We ran PBEsol on TaWN$_{2}$(1 0 0) surface [Imm2] (8.8 Å film) and found that its work function is 4.52 eV.
We ran PBE on a phosphorus substitutional on sulfur (PS) (site 3 of 5) in a sheet of HfSn$_{2}$S$_{5}$Se (10% P) and found that its work function is 6.24 eV.